First-principles data

Crystal & Symmetry & System & Method & Remark & Result \\
\hline
CPRu₂Y & No. 63 & (100) surface plane, 7.5 Å film & SOGGA & - & density of states N(E) averaged over approximately EF ± 0.2 eV 0.717 states/eV per atom \\
CrMnO₈Sb₂ & No. 65 & neutral manganese antisite on the antimony site, 24-atom cell, from the pure elements & DFT-r2SCAN & not the ground state; doubtful & E_f -0.82 eV \\
Sb2SSeTe & P21/m & - & HSE06+D3 & - & computed bandgap 0.50 eV \\
BeCd2SeTe2 & Imm2 & (010) surface, 8.5 Å film & HSEsol & - & EA 3.58 eV \\
B₂O₆U & No. 15 & ultrathin sheet, 1 layer & HSE12s & - & VBM depth below vacuum 9.65 eV \\
F₂O₆P₂Zr & No. 164 & ultrathin sheet, 1 layer & rev-vdW-DF2 & - & formation enthalpy -2.82 eV/atom \\
ScNiSn & F-43m & - & PET-OMat-S (machine-learned potential) & without LO-TO splitting & ω_max(Γ) 210 cm^-1 \\
LaMgPdSi₂ & No. 119 & (100) surface plane, 10.4 Å film & DFT-HSE06 & - & computed bandgap 0.00 eV \\
Hf₂S₄Se₂Ta & No. 164 & phosphorus atom occupying a sulfur lattice site (site 2 of 2), 1 in 16 & r2SCAN+D3(BJ) & doubtful & ΔE_sub 2.61 eV \\
kyanite (Al₂O₅Si) & No. 2 & bismuth atom occupying an aluminum lattice site (site 4 of 4), 1 in 8 & r2SCAN+rVV10 & doubtful: the cell isn't fully relaxed & ΔE_sub 7.92 eV \\
Ba₄S₁₂Sn₃Ti & No. 107 & - & DFT-r2SCAN & doubtful: the cell and its end members may not have kept one structure & mixing energy relative to BaTiS₃ and BaSnS₃ in the P4mm structure 23.42 meV atom⁻¹ \\
Mn₃Nb₂Ta & No. 123 & (110) surface plane, 4.3 Å film & AM05 & - & work function Φ 4.03 eV \\
NaO₄Re & No. 88 & (001) surface plane, 8.7 Å film & DFT-PBEsol & - & computed minimum direct energy gap 3.500 eV \\
Cu₄Pd₅W & No. 123 & (110) surface plane, 3.9 Å film & SG4 & doubtful: it includes the strain energy of another functional's geometry & surface energy γ 2.07 J m-2 \\
Br₂ISc & No. 12 & ultrathin sheet, 1 layer & HSE06+D3 & - & energy of cleavage 0.13 J m-2 \\
In6NPSb4 & Pmm2 & neutral In vacancy (next to 2 N), 24-atom cell, from the pure elements & DFT-PBEsol & - & E_f 2.04 eV \\